r2SCAN+rVV10 run on amorphous GeS2, reaction S-S + HBr → S-Br + H-S of one molecule with one S-S bond, at one 2.06 Å bond picked for a low transition state, with the attacked S bonded to 1 S and 1 Ge, and the leaving S to 2 S at an angle of 107° to the bond (remark: this method missed its lab check on reaction energies; a learned potential made the glass) finished: reaction free energy ΔG (T = 25 °C, p = 1 bar for each gas) = 1.23 eV, reaction free energy ΔG (T = 400 °C, p = 1 bar for each gas) = 1.78 eV, reaction free energy ΔG (T = 900 °C, p = 1 bar for each gas) = 2.48 eV
r2SCAN+rVV10 run on amorphous Na2Si2O5, reaction Si-O + HF → Si-F + H-O of one molecule with one Si-O bond, at one 1.67 Å bond picked as typical, with the attacked Si bonded to 4 O, and the leaving O to 2 Si at an angle of 128° to the bond (remark: this method missed its lab check on reaction energies; a learned potential made the glass; other bonds change too; the search is unsure in glasses with a metal) finished: reaction free energy ΔG (T = 25 °C, p = 1 bar for each gas) = 0.09 eV, reaction free energy ΔG (T = 400 °C, p = 1 bar for each gas) = 0.66 eV, reaction free energy ΔG (T = 900 °C, p = 1 bar for each gas) = 1.38 eV